{"formula": "silicon substituted for tantalum at the (10-11) twin boundary in WC-structured TaN", "case": "one solute atom per 0.90 nm²", "xc": "GGA-PBEsol", "remark": "not checked against measurements", "ΔE_seg for the lowest-energy segregation site, bulk TaN substitutional reference (negative = attractive) [eV]": -1.01}